dissociative electron ionisation of an isolated YOF molecule giving neutral YF, O⁺ and 2 outgoing electrons
functional: r²SCAN-D4//ωB97X-D3(BJ)
remark: not checked against measurements
thermochemical threshold energy at 0 K: 20.40 eV

vacuum-separated Hf0.5Zr0.5O2 (-111) slab containing 6 cation layers and constructed from the monoclinic structure (space group P21/c), Hf and Zr in alternate planes, bare, doped with 1 Sr for Hf and 1 O vacancy per 44 Å² cell, dopants in the outermost cation layer
functional: r²SCAN+rVV10
remark: this method missed its lab check
segregation energy from the film's middle (negative if favorable): -2.581 eV per Sr

cleavage of the ZrHF–H bond in gas-phase ZrH2F
functional: B2GP-PLYP-D3(BJ)//ωB97X-D3(BJ)
remark: not checked against measurements
bond dissociation energy at 0 K: 3.11 eV

SiBr3N(CH3)2* dissociation to N(CH3)2* + SiBr3* on Si-terminated WSi2(112) (tetragonal phase)
functional: RPBE//rev-vdW-DF2
remark: the saddle is mainly another motion than the bond's breaking; further bonds break past the saddle
energy of the transition state relative to the gas-phase reactant: 1.22 eV

amorphous SiO2 with a methylated surface, used as a model of SiOCH, having 2.8 Si-CH3 and 1.4 OH per square nanometer, bis(ethylcyclopentadienyl)ruthenium adsorbed on a full inhibitor layer of acetic acid (bound by AcOH + OH* → C2H3O2* + H2O; 0.7 per nm²), 1.45 nm² of surface per supercell
functional: transition-state theory on HSE06-D3(BJ)//r²SCAN+rVV10
remark: not checked against measurements; one patch of a glass that a learned potential made; the slab may have a lower form; with estimated vibrations
Arrhenius activation energy of molecular desorption (250 °C): 0.69 eV
log10 of the rate constant of molecular desorption in s⁻¹ (150 °C): 10.0
log10 of the rate constant of molecular desorption in s⁻¹ (250 °C): 11.6
log10 of the rate constant of molecular desorption in s⁻¹ (350 °C): 12.7

CsCl-type YAu
functional: RPBE + Boltzmann transport with electron-phonon scattering
remark: the same calculation in r2SCAN missed its lab check
phonon-limited resistivity at 295 K: 22.8 μΩ cm
electron mean free path at 295 K, as ρλ over the phonon-limited resistivity: 5.60 nm

the second intermediate in the aqueous cleavage of the Si-O bond of Si(OSiH3)F2-OSiH3 (a cluster model of SiO2) by NH2O⁻, 3 further explicit waters, etchant at 1 mol/L, associative path; at this point: adduct
functional: ωB97M-V/SMD//B3LYP-D4
Si-O Wiberg bond order (bond to the leaving group): 0.53
intrinsic atomic orbital charge on the central Si: 1.87 e
intrinsic atomic orbital charge on the leaving O: -1.03 e

RhAl [Pm-3m], Cl trapped at a vacancy of Rh, Cl next to 8 Al and 5 Rh, including the vacancy's formation, Cl taken from HCl with release of H2, removed Rh referred to the pure element
functional: r2SCAN meta-GGA
remark: not checked against measurements
solution energy (without zero-point energy): 5.81 eV
solution energy (with zero-point energy): 5.79 eV

hexagonal LaAuIn [P-62m, #189], crystal structure from r2SCAN
functional: r2SCAN meta-GGA
ballistic conductance per area (across the (0001) plane): 0.370 ×10¹⁵ S/m²
ballistic conductance per area (across the (10-10) plane): 0.194 ×10¹⁵ S/m²
ballistic conductance per area (across the (11-20) plane): 0.194 ×10¹⁵ S/m²
ballistic conductance per area (across the (10-11) plane): 0.341 ×10¹⁵ S/m²

otherwise unpassivated Si(001)-(2×1) with Ge in the topmost layer, reaction SiH2CH3* → SiH(CH3)* + H* (decomposition of an adsorbed fragment; the group's H moves to a surface Ge atom that is three or more bonds from its site, and its Si atom bonds to a surface Ge atom that is two bonds from its site) at the two atoms of one dimer (Ge-SiH2CH3 and Ge-H), slab model with a 2.36 nm² lateral cell
functional: r²SCAN+rVV10
remark: not checked against measurements; a state with two lone dangling bonds may have a lower, spin-polarized form
reaction energy: 0.06 eV

the reaction IrCl2* + H* → IrCl* + HCl* on Ir(111)
functional: harmonic transition-state theory on optB88-vdW//rev-vdW-DF2
remark: the same calculation in rev-vdW-DF2 missed its lab check on barriers; a bond is so stretched that an adsorbate may be little more than its pieces
log10 of the forward rate constant in s⁻¹ (200 °C, per site at unit coverages): 2.9
log10 of the forward rate constant in s⁻¹ (300 °C, per site at unit coverages): 4.8
log10 of the forward rate constant in s⁻¹ (400 °C, per site at unit coverages): 6.1

conversion of the ring species cyclo[CCH2CH2CHCHCHCH2CH]* to cyclo[CCCH2CH2CHCHCHCH2]* with release of H* onto Rh(211)
functional: rev-vdW-DF2
remark: this method missed its lab check
activation barrier from the adsorbed reactant: 0.37 eV

HF-induced splitting of Si(GeH3)2F-GeH3 (SiGe model cluster) at its Si–Ge bond under aqueous conditions, 3 extra explicit H2O, [etchant] = 1 M, associative pathway
functional: ωB97M-V/SMD//B3LYP-D4
remark: this method missed its lab check; ωB97M-V's barriers for Ge and SiGe are far above those from measured etch rates
gas-phase electronic part of the Gibbs energy barrier at 25 °C: 99.1 kJ/mol
continuum solvation part of the Gibbs energy barrier at 25 °C: -71.2 kJ/mol
zero-point part of the Gibbs energy barrier at 25 °C: 1.7 kJ/mol
thermal enthalpy part of the Gibbs energy barrier at 25 °C: 3.1 kJ/mol
entropic (-TΔS) part of the Gibbs energy barrier at 25 °C: 44.4 kJ/mol

gaseous GeCl3(NEt2), name: trichloro(diethylamino)germane
functional: ωB97M-V//ωB97X-D3(BJ)
remark: the ion is at best metastable
change in the cation's energy on relaxing from the neutral's geometry: -0.63 eV

ferroelectric Pca2_1 Hf0.5Zr0.5O2(001) film sandwiched between Ti-terminated TiN(111) electrodes under short-circuit conditions, 8 cation planes thick, ordered alloy, rock-salt TiN strained to fit the film, abrupt single-domain model, polarization counted from cubic fluorite, polarized from bottom to top, with one O vacancy between cation planes 5 and 6 from the bottom, on a site that is fourfold in the bulk, one per 79 Å², neutral cell, planes counted from the interface that the polarization points away from
functional: r²SCAN+rVV10
remark: not checked against measurements; the film became distorted at an interface
mean cation Bader charge in cation plane 7: 2.53 e
mean cation Bader charge in cation plane 8: 1.96 e

monoclinic divanadium hydride [C2/m, #12], r²SCAN geometry, b < a < c setting
functional: r²SCAN + Boltzmann transport with a constant mean free path
remark: this method missed its lab check; the lattice has imaginary phonons at 295 K in one or more functionals
apparent carrier density from the size of the mean Hall coefficient at 295 K: 4.05 ×10²² cm⁻³
Hall mobility at 295 K per nm of mean free path: 2.22 cm²/(V s)

the gas-phase dissociation SiCl2(OMe2)⁺ → SiCl2⁺ + Me2O
functional: ωB97M-V//ωB97X-D3(BJ)
remark: not checked against measurements
dissociation energy at 0 K: 2.51 eV

the gas-phase reaction AlH2(iPr-amd) → AlH2(CH3) + CH3CH(CH3)NCNCH(CH3)CH3, iPr-amd: N,N'-diisopropylacetamidinate
functional: ωB97M(2)//PBE0-D3(BJ)
remark: the same calculation in ωB97M-V missed its lab check on main-group barriers; the saddle lies below the separated products; a bond opens before this saddle, over an unknown barrier
activation enthalpy at 298 K (one step): 252.7 kJ/mol

gaseous SiF(OSiH3), name: fluoro(siloxo)silicon
functional: binary-encounter-Bethe (BEB) theory on Hartree-Fock orbitals with an ωB97M-V threshold
remark: not checked against measurements
peak total electron-impact ionization cross section: 8.63 Å²
electron energy at the peak of the ionization cross section: 78 eV

In2O3 (Ia-3) doped with chlorine to 9.5×10²⁰ cm⁻³ (2.08% of the oxygen sites), periodic array of neutral dopants, at the undoped r2SCAN lattice, site symmetry 1
functional: r2SCAN meta-GGA
remark: not checked against measurements
mean nearest-neighbor distance of Cl: 2.517 Å
shortest nearest-neighbor distance of Cl: 2.403 Å
longest nearest-neighbor distance of Cl: 2.648 Å
displacement of Cl from the lattice site: 0.33 Å
mean nearest-neighbor distance of the replaced atom in the undoped host: 2.188 Å

V_Si near the Si3N4/Si(001) interface, 5.5 Å deep on the Si side of interface 2, 4 Si bonds at the site
functional: HSE06 hybrid DFT
remark: one site in one model
net spin moment (charge state -2): 0.00 μB
shortest distance across the vacancy, Si-Si (charge state -2): 2.63 Å

amorphous Ga-Zn-O with Ga:Zn = 1:5, O atom (bonded to 4 Zn; 3.55 Å from the defect) at interstitial H (charge -1; as a hydroxyl; nearest metals Zn at 2.5 Å, Zn at 2.6 Å, Zn at 2.7 Å, Zn at 3.0 Å and Zn at 3.0 Å)
functional: r2SCAN meta-GGA
remark: not checked against measurements; a learned potential made the glass; it may ionize in a larger cell; metals trap two of the electrons, and in HSE06 such forms are almost never as stable as charge +1; without the cell's charged background, about 0.2 eV higher per unit of positive charge; with the core hole its sign may differ
initial-state O 1s binding-energy shift (relative to its element's mean in the defect-free film): -0.03 eV
initial-state O 1s binding-energy shift (relative to the same atom without the defect): 0.18 eV

a 4-atom Mo cluster on Pt(111), lowest form found, unreacted with the surface
functional: GGA-PBEsol
remark: the same calculation in r2SCAN+rVV10 missed its lab check
binding energy per atom against isolated adatoms (positive if bound): 0.63 eV
energy to detach one atom as an isolated adatom: 0.82 eV
energy per atom relative to the bulk metal: 1.05 eV
binding energy per atom against free atoms (positive if bound): 6.07 eV
energy to split into adsorbed clusters of 2 and 2 atoms: 1.59 eV

β-trisilicon tetranitride, Hg incorporated on the Si sublattice (HgSi), q = -2
functional: r2SCAN meta-GGA
Bader charge of N (mean over 3 atoms 2.1 Å from the defect's centre): -2.09 e
Bader charge of N (one atom 2.2 Å from the defect's centre): -2.11 e
Bader charge of Si (mean over 4 atoms 3.0 Å from the defect's centre): 3.09 e
Bader charge of N (one atom 3.1 Å from the defect's centre): -2.31 e
Bader charge of Si (one atom 3.1 Å from the defect's centre): 3.08 e
Bader charge of Si (mean over 3 atoms 3.2 Å from the defect's centre): 3.09 e

the reaction Mo((CH3)3CN)2(N(CH3)2)2(NH2)* + H* → Mo((CH3)3CN)2(N(CH3)2)(NH2)* + HN(CH3)2* on Mo/N-terminated β-Mo2N(001)
functional: r²SCAN+rVV10//rev-vdW-DF2
remark: the same calculation in rev-vdW-DF2 missed its lab check
activation barrier from the separately adsorbed reactants: 1.37 eV

Cl on O's site in amorphous Ga-Zn oxide (Ga:Zn = 1:1), at an O site originally bonded to Ga at 1.84 Å, Ga at 1.86 Å, Zn at 1.94 Å, Fermi level at the conduction band minimum, against ½Cl2 and ½O2
functional: HSE06 (relaxed in HSE06)
remark: a learned potential made the glass; not checked against measurements; one site in one model; includes a lasting rearrangement of the glass
formation energy (charge -1): 2.98 eV

Zr4Al3 [P6/mmm], Al vacancy
functional: PBEsol + defect scattering theory
remark: not checked against measurements
residual resistivity in the dilute limit (averaged over directions): 15.7 μΩ cm per at.%

hydrogenated amorphous silicon carbonitride (SiCN:H) with 21% H (modelled as Si46N32C26H28), one H2 molecule, at one cell's bottleneck, in a ring of 8 Si, 4 C and 4 N atoms, centred 1.62 Å from the nearest atom of the undisturbed glass, closest contact H to H 1.57 Å
functional: r²SCAN on r²SCAN+rVV10 geometries
remark: not checked against measurements; the glass is a bond-switching model; for the intact gas, which may also react with the glass
barrier to permeation (highest point of the easiest path through the glass, relative to the free gas): 0.68 eV
barrier to diffusion (highest point of the easiest path through the glass, relative to the lowest site): 0.73 eV

the reaction SiClOC(CH3)(CHC(CH3)(O))* → SiOC(CH3)(CHC(CH3)(O))* + Cl* on Si-terminated NiSi2(111)
functional: RPBE//rev-vdW-DF2
activation barrier from the adsorbed reactant: 0.74 eV

cubic wolfram [Im-3m, #229], [111] tensile test at a constant confining pressure of 4 GPa, other stresses relaxed, stress and strain measured from the hydrostatically compressed state
functional: r2SCAN meta-GGA
volume change (at 30% tensile strain): 12.1 %

uptake of one C4H6O5 molecule by [WO2(OH)2(H2O)2](aq) to produce [WO(C4H4O5)(OH)2](aq) with loss of 3 H2O, ligand, in any protonation state: L-malate
functional: r²SCAN-D4/SMD//B3LYP-D4 with 12 explicit outer waters
remark: not checked against measurements, and ωB97M-V/SMD's mean absolute error on binding constants is 1.8 log units
log10 of the equilibrium constant at 25 °C: 5.4

the gas-phase reaction HiPr-amd → CH3CH(CH3)NHC(CH3)NH + CH3CHCH2, HiPr-amd: N,N'-diisopropylacetamidine
functional: ωB97M(2)//PBE0-D3(BJ)
remark: the same calculation in ωB97M-V missed its lab check on main-group barriers
activation enthalpy at 298 K (one step): 273.7 kJ/mol